Calculated properties

1. orthorhombic AgCuS [Pnma, #62], Cl_S, 1 out of 8: r2SCAN substitution energy 0.52 eV
2. zincblende CdS, (110)-oriented surface, 18.7 Å thick film: RPBE (remark: doubtful: it includes the strain energy of another functional's geometry) surface energy 0.26 J/m2
3. Mo3Se4S2, sheet: PBE mean distance to the nearest neighbour 2.469 Å, height between the outermost atoms 3.443 Å, lattice constant a 5.666 Å, mean distance from Se to its 3 nearest neighbours 2.545 Å, mean distance from S to its 3 nearest neighbours 2.407 Å
4. orthorhombic AlAs₄Ga₄P [Imm2, #44]: PBEsol formation energy -0.36 eV/atom
5. Al₅InS₂Se₃Te, 2D slab: PBEsol (remark: doubtful: the cell and its end members may not have kept one structure) energy of mixing from In6TeSe3S2 and Al6TeSe3S2 as such sheets -1.246 meV/atom
6. orthorhombic O₃PdSr₂ [Immm, #71], neutral Vac_O (next to 2 Pd), 30-atom supercell, referenced to the pure elements: r2SCAN (remark: doubtful) formation energy 3.20 eV
7. wurtzite MgO [P63mc], (10-10) surface, 14.3 Å film: PW91 calculated smallest direct gap 3.100 eV; vs lab value: bulk MgO (magnesia, Fm-3m): band gap 7.8 eV
8. GaAl4P5 [Cm], neutral Cu interstitial, 30-atom cell: PBE largest shift of a host atom 0.074 Å